Computed values

## zirconium niobium silicide ZrNbSi₂ in R3̄m, (112̄0) face, 5.6 Å film
PBE results
work function: 4.21 eV

## TaSiC2 in P63mc
PET-MAD-S 1.6 (machine-learned potential) results
shear modulus (Hill average): 107.8 GPa
Young's modulus (Hill average): 276.1 GPa
elastic constant C11: 363.2 GPa
elastic constant C12: 90.89 GPa
elastic constant C13: 145.6 GPa
elastic constant C33: 404.3 GPa

## SiGe in P3m1, neutral Ge vacancy, 36-atom cell
PBEsol results
remark: doubtful: the moment doesn't fit the electron count, so bands are partly filled on this k-mesh
net spin moment of the cell: 0.500 μB
largest spin moment on one atom: 0.089 μB

## CoAl₂ intermetallic in P3̄m1
r²SCAN results
density of states within about 0.4 eV of the Fermi level: 0.517 states/eV per atom
spin polarisation near the Fermi level: -38.50 %
largest spin moment on one atom: 1.839 μB

## Ga2Te3 in Cc
PBE results
shear modulus (Hill average): 14.51 GPa
Young's modulus (Hill average): 35.17 GPa
longitudinal speed of sound in a polycrystal: 2.758 km/s
transverse speed of sound in a polycrystal: 1.667 km/s
elastic Debye temperature: 170.7 K
measured: Ga2Te3 (zinc-blende, F-43m): Debye temperature 245 K (polycrystal, from elastic constants, sound velocities)

## titanium niobium aluminum carbide Ti₂NbAlC₂ in P3m1, W on the Nb site (WNb) (6-fold site), 1 in 8
PBE results
substitution energy: 0.93 eV

## LiGaS₂ (lithium thiogallate) in P3m1, (112̄0) face, 7.6 Å film
LDA results
calculated band gap: 1.94 eV
measured: bulk LiGaS2 (Pna21): band gap 4.15 eV

## tungsten molybdenum telluride WMoTe₄ in Cm, 2D sheet, 4 layers
LDA results
remark: doubtful
ionization potential: 5.07 eV

## Al2MnCu in P4/mmm, (110) surface, 8.0 Å film
PBE results
magnetic moment: 0.69 μB/atom

## 3R-molybdenum diselenide, 2D sheet, 2 layers
rev-vdW-DF2 results
hole mass (harmonic mean over directions): 1.538 m_e

## MnS₂ (manganese disulfide) in Fd3̄m, Cr on the Mn site (CrMn), 25% Cr
MS2 results
remark: doubtful: the average over energy may be far from the value at the Fermi level itself, and can even change the other way
spin polarisation near the Fermi level: 55.45 %

## indium scandium gallium nitride InScGaN₃ in Cm
LDA results
remark: doubtful: it includes the strain energy of another functional's geometry
formation energy: -0.95 eV/atom

## Sn3N4 in P31c, C substituting for N (site 2 of 4), 1 in 16
PBE results
lattice constant a: 9.292 Å
lattice constant c: 6.568 Å
mean distance from the doped site to its 3 nearest neighbours: 2.122 Å
change in volume per atom: 0.715 %

## orthorhombic molybdenum digermanide
PBE results
remark: doubtful: it includes the strain energy of another functional's geometry
formation energy: -0.09 eV/atom

## InBP2 in R3m, (11-20) surface, 3.6 Å film
r²SCAN+rVV10 results
remark: doubtful: it includes the strain energy of another functional's geometry
surface energy: 0.32 J/m2

## Ga₄PAs₂Sb in P4̄2m
GFN1-xTB (tight binding) results
shear modulus (Hill average): 27.93 GPa
Young's modulus (Hill average): 72.47 GPa
elastic constant C11: 86.36 GPa
elastic constant C12: 45.67 GPa
elastic constant C13: 46.48 GPa
elastic constant C33: 86.76 GPa

## half-Heusler MnNiAs
SevenNet-0 (machine-learned potential) results
lowest optical phonon at the zone centre (negative if imaginary): 156.7 cm⁻¹

## 10H-lead(II) iodide in P3m1, 2D sheet, 1 layer
r²SCAN+D3(BJ) results
mean distance to the nearest neighbour: 3.246 Å
height between the outermost atoms: 3.765 Å
lattice constant a: 4.581 Å

## iron ruthenium zinc germanide Fe₃RuZn₂Ge₂ in I4mm
PET-OMat-S (machine-learned potential) results
volume: 12.7 Å³/atom

## MgCd4Se2Te3 in I-4m2, (100) surface, 9.0 Å film
vdW-DF results
remark: doubtful: it includes the strain energy of another functional's geometry
surface energy: 0.33 J/m2

## V (vanadium), (110) surface slab, about 11 Å thick, with Mn for the outermost V
PBE results
mean distance to the nearest neighbour: 2.382 Å
height between the outermost atoms: 7.906 Å
distance from a replaced site to the nearest atom of the rest of the film: 2.328 Å

## titanium tantalum tungsten nitride Ti₂TaWN₂ in P4mm, (110) face, 8.6 Å film
PBE results
work function: 3.64 eV

## titanium vanadium silicide TiVSi₄ in Amm2
PBEsol results
remark: doubtful: it includes the strain energy of another functional's geometry
formation energy: -0.52 eV/atom

## Ga4TeSe2S in P3m1, neutral Te-on-S antisite, 32-atom cell, from the pure elements
PBE+D3(BJ) results
formation energy: 0.76 eV

## TiNbSi4 in F222
PBE results
density of states within about 0.4 eV of the Fermi level: 0.289 states/eV per atom

## ruthenium molybdenum iridium silicide RuMo₂IrSi₈ in Cmmm
r²SCAN results
density of states within about 0.4 eV of the Fermi level: 0.379 states/eV per atom

## Y3Sc4InN8 in Pm, neutral Y vacancy (site 3 of 3), 32-atom cell, from the pure elements
MACE-MPA-0 (machine-learned potential) results
formation energy: 7.08 eV

## Zr₂Ga intermetallic in I4/mcm, (101) face, 10.5 Å film
PBE results
density of states within about 0.2 eV of the Fermi level: 1.020 states/eV per atom

## CrNbO₄ (chromium niobate) in I4̄m2, (100) face, 5.8 Å film
PBEsol results
work function: 4.44 eV

## In₄PAs₃ in R3m, neutral In vacancy defect (VIn) (site 4 of 4), 32-atom cell, from the pure elements
PBEsol results
remark: doubtful
formation energy: 3.14 eV

## lead phosphide PbP₆ in P1̄
rev-vdW-DF2 results
density of states within about 0.4 eV of the Fermi level: 0.326 states/eV per atom

## WMoS₂Te₂ in P3m1, Nb on the W site (NbW), 1 in 4
rev-vdW-DF2 results
lattice constant a: 3.373 Å
lattice constant c: 13.18 Å
mean distance from the doped site to its 6 nearest neighbours: 2.613 Å
change in volume per atom: 0.676 %